Q: What does rVV10 give for SrMnO3 in Pm-3m (at 4.5 GPa)?
A: The elastic modulus C44 is 120.2 GPa, the maximum site-projected spin moment is 2.305 μB, the VRH Poisson's ratio is 0.247, the longitudinal sound speed in the polycrystalline material is 7.829 km s⁻¹, the vt (polycrystal) is 4.540 km s⁻¹ and the θD from the mean sound velocity is 672.4 K.
When SrMnO3 (cubic perovskite, Pm-3m) at ambient pressure is measured, the ordered moment is 2.6 μB (for Mn).

Task: estimate the DFT-r2SCAN result for CsCl-type MgAg.
Answer: elastic modulus C44 55.51 GPa, VRH Poisson's ratio 0.310, longitudinal sound speed in the polycrystalline material 4.316 km s⁻¹, vt (polycrystal) 2.265 km s⁻¹ and θD from the mean sound velocity 288.2 K
Experiment gives it a C44 of 48 GPa (B2, single crystal, 298 K).

Task: estimate the PET-OMat-S (machine-learned potential) result for hexagonal ordered CrP₀.₅As₀.₅ in No. 187.
Answer: elastic modulus C44 118.1 GPa, VRH Poisson's ratio 0.150, longitudinal sound speed in the polycrystalline material 4.729 km s⁻¹, vt (polycrystal) 3.034 km s⁻¹ and θD from the mean sound velocity 402.1 K

Task: estimate the SevenNet-0 (machine-learned potential) result for trigonal Ag2 Au3 in No. 164.
Answer: elastic modulus C44 11.01 GPa, VRH Poisson's ratio 0.449, longitudinal sound speed in the polycrystalline material 2.872 km s⁻¹, vt (polycrystal) 0.876 km s⁻¹ and θD from the mean sound velocity 108.6 K